First-principles data

Crystal & Space group & Case & measured & Theory & Remark & Result \\
\hline
ScCo4Sb2 & P42/mnm & - & - & DFT (r2SCAN) & - & E$_{form}$ -0.16 eV/atom \\
Ta4Pt4Si3Ge & Cm & - & - & DFT-PBEsol & - & K$_0$ 213 GPa \\
K$_2$PdNiH$_6$ & P$\bar{3}$m1 & neutral nickel self-interstitial, 30-atom cell & - & DFT (r2SCAN) & - & displacement d$_{max}$ of the most displaced host atom 0.712 Å \\
Cr$_3$Ge & Pm$\bar{3}$n & palladium on the germanium site, 25% Pd & - & DFT-PBEsol & - & DOS within ~0.4 eV of E$_F$ 0.834 states/eV per atom \\
NaHF2 & Pnnm & - & NaHF2 (R-3m): density 2.14 g/cm³ & hybrid DFT (HSE06) & - & unit-cell edge length a 4.728 Å; lattice constant b 5.566 Å; cell parameter along the c axis 3.433 Å; mass density 2.279 g/cm^3; average distance from each atom to its closest neighbor 1.432 Å; average F nearest-neighbor distance 1.134 Å \\
FeSn$_4$ & P4/mcc & (101) facet, 6.4 Å film & - & DFT-PBEsol & - & surface formation energy 0.68 J/m² \\
Ta5V2C7 & R-3m & - & - & hybrid DFT (HSE06) & - & DOS within ~0.4 eV of E$_F$ 0.289 states/eV per atom \\
TaCo2In & Fm-3m & - & - & PBEsol+SOC & - & DOS within ~0.4 eV of E$_F$ 0.547 states/eV per atom; largest local spin magnetic moment μ$_{spin}$ 1.025 μB; largest orbital moment magnitude on any atom 0.066 μB \\
In2GaP2Sb & Imm2 & (010) surface, 6.3 Å film & - & DFT (r2SCAN) & - & EA 4.25 eV \\
InGa$_3$N$_2$Sb$_2$ & R3m & (11$\bar{2}$0) facet, 3.8 Å film & - & DFT (r2SCAN) & - & EA 3.64 eV \\
LT-TiPtGe & - & lutetium on the titanium site, 1 in 8 & - & hybrid DFT (HSE06) & doubtful & net spin magnetization integrated over the cell 0.250 μB; largest local spin magnetic moment μ$_{spin}$ 0.030 μB \\
BaSr$_3$In$_2$Ga$_2$O$_{10}$ & P1 & - & - & DFT-PBEsol & - & average nearest-neighbor distance around Sr (CN = 9) 2.784 Å \\
LiO$_2$ (lithium superoxide) & P2$_1$/c & nitrogen on the oxygen site (4-fold site), 1 in 32 & - & DFT-PBEsol & - & net spin magnetization integrated over the cell 1 μB; largest local spin magnetic moment μ$_{spin}$ 0.214 μB \\
Cd$_2$SeTe & P4/nmm & (100) facet, 6.2 Å film & - & hybrid DFT (HSE06) & doubtful: the step to a band edge, which was taken from another method's bands, may not hold here & calculated bandgap 0.00 eV \\
titanium dioxide-II & - & gadolinium on the titanium site, 1 in 8 & - & DFT (r2SCAN) & - & net spin magnetization integrated over the cell 6 μB; largest local spin magnetic moment μ$_{spin}$ 6.691 μB \\
NaSrAs & F-43m & neutral Li interstitial, 24-atom cell, from the pure elements & - & DFT-PBEsol & - & defect formation energy 0.68 eV \\
BaPdZn$_2$ & Cmcm & (001) facet, 11.3 Å film & - & r2SCAN-L & doubtful: it includes the strain energy of another functional's geometry & surface formation energy 0.66 J/m² \\
AlB2-type ScZn$_2$ & - & (11$\bar{2}$0) facet, 4.3 Å film & - & DFT (LDA) & - & DOS within ~0.2 eV of E$_F$ 1.218 states/eV per atom \\
Mn & P63/mmc & (0001) surface, 4.0 Å film & Mn (I-43m): work function 3.9 eV (polycrystal, preferred literature value) & DFT (LDA) & - & WF 5.23 eV \\
Sr$_3$SiO & Pnma & (001) facet, 7.0 Å film & - & r2SCAN+D4 & - & EA 1.67 eV \\
WNi$_3$ & Pm$\bar{3}$n & - & - & AM05 & doubtful: it includes the strain energy of another functional's geometry & E$_{form}$ -0.07 eV/atom \\
Mg$_2$ZnO$_3$ & P4$_2$/mmc & - & - & rVV10 & - & calculated largest energy gap near the Fermi level 1.791 eV; calculated energy gap between occupied and unoccupied states 1.791 eV \\
TiSiC$_2$ & Pmc2$_1$ & (110) facet, 11.4 Å film & - & TASK & - & EA 2.77 eV \\
La3Pd & Pnma & (100) surface, 3.6 Å film & - & hybrid DFT (HSE06) & - & WF 2.93 eV \\
Ca$_4$AuAg$_2$In & R$\bar{3}$m & gallium on the gold site, 1 in 4 & - & DFT (r2SCAN) & - & DOS within ~0.4 eV of E$_F$ 0.554 states/eV per atom \\
SbSeCl & - & iodine on the chlorine site in a sheet, 1 in 12 & - & hybrid DFT (HSE06) & doubtful: it includes the strain energy of another functional's geometry & substitution energy 0.47 eV \\
Sr$_3$RhN$_3$ & P6$_3$/m & (0001) facet, 5.3 Å film & - & hybrid DFT (HSE06) & doubtful & EA 2.43 eV \\
Hf2Ni2Zn3 & C2/m & (100) surface, 12.3 Å film & - & hybrid DFT (HSE06) & - & DOS within ~0.2 eV of E$_F$ 0.407 states/eV per atom \\
Ca4Al6O13 & I-43m & - & - & hybrid DFT (HSE06) & - & calculated largest energy gap near the Fermi level 5.545 eV; calculated energy gap between occupied and unoccupied states 5.545 eV \\
Mg$_3$Au$_2$In & Pmc2$_1$ & (110) facet, 4.0 Å film & - & TM & doubtful: it includes the strain energy of another functional's geometry & surface formation energy 1.05 J/m² \\
HfB$_2$ (hafnium diboride) & P$\bar{3}$m1 & sulfur on the boron site, 1 in 36 & - & rev-vdW-DF2 & doubtful: it includes the strain energy of another functional's geometry & substitution energy 4.81 eV \\
Cd$_3$SeTe$_2$ & Cc & arsenic on the selenium site, 1 in 6 & - & PET-OMat-S (machine-learned potential) & - & substitution energy 1.43 eV \\